| crystal | space group | theory | lattice constant a [Å] | length of lattice vector c [Å] | calculated density [g cm⁻³] | average distance from each atom to its closest neighbor [Å] | average distance from Fe to its 8 nearest neighbors [Å] | observed |
|---|---|---|---|---|---|---|---|---|
| iron telluride | P6_3/mmc, no. 194 | r2SCAN | 4.259 | 5.097 | 7.608 | 2.659 | 2.714 | a = 3.8, c = 5.651 Å (NiAs type, 298 K); FeTe (tetragonal, P4/nmm): density = 6.8 g/cm³ (298 K) |